Computed values

crystal; system; functional; remark; result
an O vacancy near the interface of Al2O3 on As-terminated In0.5Ga0.5As(001); 5.2 Å into the amorphous Al2O3 from interface 1, the upper As-terminated (001) face of In0.5Ga0.5As against Al2O3, total charge 0, reaction: the O vacancy + H2 → 2 H on its cations; RPBE; "one path at one site in one model; not checked against measurements"; "EIS relative to neutral site + H2(g) 0.87 eV; ETS relative to neutral site + H2(g) 1.31 eV; formation energy of the final state from the neutral site and gas-phase H2 -0.21 eV"
interface-adjacent O vacancy for o-Hf0.5Zr0.5O2(100) on a-Al2O3; 5.9 Å into the orthorhombic Hf0.5Zr0.5O2 from interface 1, total charge 0, reaction: among the atoms of the O vacancy + H2, a step that breaks Zr-H and Hf-H and forms Hf-H; r2SCAN+rVV10; "one path at one site in one model; the start was held apart, and is no minimum; not checked against measurements"; EIS relative to neutral site + H2(g) -0.46 eV
a regular Ge-O bond near the interface of GeO2 on Ge(001); 1.4 Å into the amorphous GeO2 from interface 1, total charge 0, reaction: Ge-O + H2 → Ge-H + H-O; DFT-r2SCAN; "one path at one site in one model; may include a change elsewhere in the stack; not checked against measurements"; "EIS relative to neutral site + H2(g) 0.11 eV; ETS relative to neutral site + H2(g) 1.63 eV; formation energy of the final state from the neutral site and gas-phase H2 -0.07 eV"
oxygen vacancy near the a-La2O3/a-SiO2 interface; 2.4 Å into the amorphous La2O3 from interface 1, total charge 0, reaction: the O vacancy + H2 → 2 H on its cations; DFT-r2SCAN; "one path at one site in one model; the start was held apart, and is no minimum; a lower spin state wasn't relaxed; not checked against measurements"; EIS relative to neutral site + H2(g) 0.14 eV
oxygen vacancy near the a-HfO2/a-SiO2 interface; 1.3 Å into the amorphous HfO2 from interface 2, total charge 0, reaction: the O vacancy + H2 → 2 H on its cations; DFT-HSE06; "one path at one site in one model; not checked against measurements"; "EIS relative to neutral site + H2(g) 1.50 eV; ETS relative to neutral site + H2(g) 1.66 eV; formation energy of the final state from the neutral site and gas-phase H2 -0.69 eV"
an O vacancy near the interface of Al2SiO5 on GaN(0001); 3.0 Å into the amorphous Al2SiO5 from interface 1, the Ga face, (0001), of GaN against Al2SiO5, total charge 0, reaction: the O vacancy + H2 → 2 H on its cations; DFT-r2SCAN; "one path at one site in one model; may include a change elsewhere in the stack; not checked against measurements"; "EIS relative to neutral site + H2(g) 0.42 eV; ETS relative to neutral site + H2(g) 1.22 eV; formation energy of the final state from the neutral site and gas-phase H2 -0.13 eV"